DFT results

crystal & system & method & remark & isotropic hyperfine coupling constant a$_{iso}$ of ⁹⁹Tc [MHz] & technetium-99 anisotropic hyperfine coupling b (A∥ = a + 2b) [MHz] \\
\hline
Mg1 O1 & point defect $\mathrm{Tc_{Mg}}$, charge +1, spin 1, about D4h symmetry, nucleus: Tc with 6 O at 2.05 to 2.12 Å, part of the defect and with the most spin & PBEsol on HSE06 geometries & transition-metal guests' couplings missed their lab check; the orbital term is left out, and may be large & -240 & 67.2 \\
rutile (TiO$_2$) & point defect $\mathrm{Tc_{Ti}}$, charge +2, spin 1/2, about C2 symmetry, nucleus: Tc with 6 O at 1.74 to 2.12 Å, part of the defect and with the most spin & r2SCAN on HSE06 geometries & transition-metal guests' couplings missed their lab check; the orbital term is left out, and may be large & -317 & -126 \\